Simulation summary

PBE predicts that orthorhombic Ni₄Pt₂FeCo (space group Pmmm) ((001) in-plane biaxial strain of -1.6%) has a net magnetic moment of 1.02 μB per atom.